monoclinic AsBi3Te3 in P2_1/m; r2SCAN with spin-orbit coupling; E_inv (r2SCAN, negative for inverted bands): 0.26 eV